DFT results

Compound	Symmetry	Case	Method	Remark	Result
hafnium silicate	I4_1/amd	substitutional vanadium impurity at the Hf site, charge 0, spin 1/2, about D2d symmetry, nucleus: V with 8 O at 2.05 to 2.17 Å, part of the defect and with the most spin	r2SCAN on HSE06 geometries	-	net spin on the atom (in its Voronoi cell) 1.053 electrons
α-quartz SiO2	P3221	C on Si's site next to Hf on Si's site, charge +1, spin 1/2, about C1 symmetry, nucleus: Si with 4 O at 1.60 to 1.62 Å, 3.38 Å from the atom with the most spin	HSE06 hybrid DFT	-	net spin on the atom (in its Voronoi cell) 0.000 electrons
wurtzite aluminum nitride	P6_3mc	substitutional Ag impurity at the Al site, charge -1, spin 1/2, about C3v symmetry, nucleus: Ag with 4 N at 2.14 to 2.18 Å, part of the defect, 2.14 Å from the atom with the most spin	PBEsol on HSE06 geometries	-	net spin on the atom (in its Voronoi cell) 0.289 electrons
zinc-blende Si0.5Ge0.5	-	substitutional Nb impurity at the Si site, an ordered alloy, charge -1, spin 1, about Td symmetry, nucleus: Ge with 3 Si at 2.38 Å and 1 Nb at 2.53 Å, 2.53 Å from the atom with the most spin, mean of 4 alike	DD-PBE0 on HSE06 geometries	-	net spin on the atom (in its Voronoi cell) 0.037 electrons
4H-silicon carbide	P6_3mc	C on the Si site paired with a substitutional Al impurity at the Si site, 4H polytype, charge 0, spin 1/2, on the quasi-cubic site of Si and the quasi-cubic site of Si, about C1 symmetry, nucleus: C with 1 C at 1.59 Å, 2 Si at 1.94 Å and 1 Al at 2.16 Å, with the most spin	r2SCAN on HSE06 geometries	-	net spin on the atom (in its Voronoi cell) 0.321 electrons
carbon	Fd-3m	substitutional vanadium atom, charge -1, spin 1, about Td symmetry, nucleus: V with 12 C at 1.82 to 2.57 Å, part of the defect and with the most spin	r2SCAN on HSE06 geometries	-	net spin on the atom (in its Voronoi cell) 1.608 electrons
monoclinic zirconia	P2_1/c	substitutional Sc impurity at the Zr site paired with a substitutional Nb impurity at the Zr site, charge +1, spin 1/2, about C1 symmetry, nucleus: Zr with 7 O at 2.04 to 2.27 Å, 2.18 Å from the atom with the most spin	PBEsol on HSE06 geometries	a lower, rearranged state exists	net spin on the atom (in its Voronoi cell) -0.011 electrons
cubic yttrium oxide	Ia-3	substitutional Hf impurity at the Y site paired with a substitutional F impurity at the O site, charge -1, spin 1/2, on the Y site with 6 O at a mean 2.28 Å, about C1 symmetry, nucleus: Hf with 5 O at 2.05 to 2.43 Å, part of the defect, 3.96 Å from the atom with the most spin	PBEsol on HSE06 geometries	-	net spin on the atom (in its Voronoi cell) 0.007 electrons
zinc-blende GaP	F-43m	Ga on P's site, charge 0, spin 1, about C3v symmetry, nucleus: P with 4 Ga at 2.33 to 2.36 Å, 4.0 Å from the atom with the most spin, mean of 3 alike	DD-PBE0 on HSE06 geometries	the ground state is unsure	net spin on the atom (in its Voronoi cell) 0.023 electrons
monoclinic hafnium oxide	-	substitutional Y impurity at the Hf site paired with a substitutional W impurity at the Hf site, charge 0, spin 1/2, about C1 symmetry, nucleus: Y with 7 O at 2.16 to 2.35 Å, part of the defect, 3.31 Å from the atom with the most spin	r2SCAN on HSE06 geometries	-	net spin on the atom (in its Voronoi cell) 0.001 electrons
rutile (titanium dioxide)	-	substitutional Cr impurity at the Ti site, charge 0, spin 1, about C2 symmetry, nucleus: Ti with 6 O at 1.85 to 2.09 Å, 3.55 Å from the atom with the most spin, mean of 2 alike	HSE06 hybrid DFT	-	net spin on the atom (in its Voronoi cell) 0.009 electrons; net s spin on the atom (in its PAW sphere) 0.001 electrons; net p spin on the atom (in its PAW sphere) 0.001 electrons; net d spin on the atom (in its PAW sphere) 0.008 electrons
HfZrO4	Pc	Y on Zr's site next to interstitial H, polar orthorhombic phase, Hf and Zr in alternate (001) planes, charge -1, spin 1/2, about C1 symmetry, nucleus: Hf with 7 O at 2.04 to 2.28 Å and 1 H at 2.40 Å, 3.38 Å from the atom with the most spin	DD-PBE0 on HSE06 geometries	this charge is never the stable one	net spin on the atom (in its Voronoi cell) 0.030 electrons
rutile tin dioxide	P4_2/mnm	vacant Sn site paired with a substitutional Sb impurity at the Sn site, charge -2, spin 1/2, about C1 symmetry, nucleus: Sn with 6 O at 1.94 to 2.10 Å, 4.73 Å from the atom with the most spin	DD-PBE0 on HSE06 geometries	not fully relaxed	net spin on the atom (in its Voronoi cell) 0.000 electrons
zinc-blende GaAs	F-43m	O on As's site next to interstitial H, charge +1, spin 1/2, about Cs symmetry, nucleus: Ga with 4 As at 2.45 Å, 3.93 Å from the atom with the most spin, mean of 2 alike	DD-PBE0 on HSE06 geometries	this charge is never the stable one	net spin on the atom (in its Voronoi cell) 0.022 electrons
c-silicon	-	Cr interstitial paired with a substitutional Au atom, charge -1, spin 2, about Cs symmetry, nucleus: Si with 3 Si at 2.34 to 2.36 Å, 1 Au at 2.48 Å and 1 Cr at 2.68 Å, 2.68 Å from the atom with the most spin, mean of 2 alike	HSE06 hybrid DFT	sensitive to the k-mesh	net spin on the atom (in its Voronoi cell) -0.097 electrons; net s spin on the atom (in its PAW sphere) -0.015 electrons; net p spin on the atom (in its PAW sphere) -0.048 electrons; net d spin on the atom (in its PAW sphere) 0.004 electrons
alpha-alumina	R-3c	substitutional Zr impurity at the Al site paired with a substitutional C impurity at the Al site, charge -1, spin 1/2, about C1 symmetry, nucleus: C with 1 O at 1.28 Å and 1 Zr at 2.24 Å, part of the defect and with the most spin	r2SCAN on HSE06 geometries	this charge is never the stable one	net spin on the atom (in its Voronoi cell) 0.681 electrons
zinc-blende boron nitride	-	vacant N site paired with a substitutional Be impurity at the B site, charge +1, spin 1/2, about C3v symmetry, nucleus: B with 4 N at 1.55 to 1.57 Å, 2.57 Å from the atom with the most spin, mean of 3 alike, the higher in isotropic coupling's size of 2 such	HSE06 hybrid DFT	-	net spin on the atom (in its Voronoi cell) 0.004 electrons; net s spin on the atom (in its PAW sphere) 0.001 electrons; net p spin on the atom (in its PAW sphere) 0.002 electrons
diamond-cubic germanium	Fd-3m	Sb–vacancy pair (E center), at the measured lattice, charge 0, spin 1/2, about Cs symmetry, nucleus: Ge with 3 Ge at 2.47 Å, with the most spin	HSE06 hybrid DFT	-	net spin on the atom (in its Voronoi cell) 0.433 electrons; net s spin on the atom (in its PAW sphere) 0.050 electrons; net p spin on the atom (in its PAW sphere) 0.192 electrons; net d spin on the atom (in its PAW sphere) -0.001 electrons
hexagonal gallium nitride	-	F interstitial paired with a substitutional Zn impurity at the Ga site, charge -1, spin 1/2, about Cs symmetry, nucleus: F with 1 Zn at 1.96 Å, 1 N at 2.19 Å and 2 Ga at 2.20 Å, part of the defect, 2.19 Å from the atom with the most spin	r2SCAN on HSE06 geometries	-	net spin on the atom (in its Voronoi cell) 0.073 electrons
A-type lanthanum oxide	-	substitutional Bi impurity at the La site, charge +1, spin 1/2, about C3v symmetry, nucleus: La with 7 O at 2.35 to 2.71 Å, 2.48 Å from the atom with the most spin, mean of 6 alike	HSE06 hybrid DFT	this charge is never the stable one	net spin on the atom (in its Voronoi cell) 0.001 electrons
β-Ga2O3	C2/m	K on Ga's site, charge +1, spin 3/2, on the Ga site with 4 O at a mean 1.84 Å, about C1 symmetry, nucleus: K with 6 O at 2.22 to 3.22 Å, part of the defect, 2.22 Å from the atom with the most spin	DD-PBE0 on HSE06 geometries	a lower, rearranged state exists	net spin on the atom (in its Voronoi cell) 0.049 electrons